[one-shot HSE06 on r²SCAN+rVV10 orbitals and geometries] freestanding MgO thin film with (100) surfaces and 7 cation layers derived from the Fm-3m rocksalt structure, 3x3 cell, bare film, Be-doped at 1 Mg sites, cell area 79 Å², dopants in the central layers (remark: not checked against measurements): solution energy (taking up wurtzite BeO and giving off rock-salt MgO) = 1.754 eV per Be
[r²SCAN+rVV10] m-Hf0.5Zr0.5O2 (-111) slab in vacuum (P21/c, 6 cation layers), Hf and Zr alternating plane by plane, bare surfaces, 1 Be on Hf sites and 1 O vacancy per 44 Å² lateral cell, dopants in the middle layers (remark: not checked against measurements): E_sol per Be (wurtzite BeO → monoclinic HfO2) = 3.270 eV per Be, doping-induced change in vacuum-level offset (absolute value) = 0.35 eV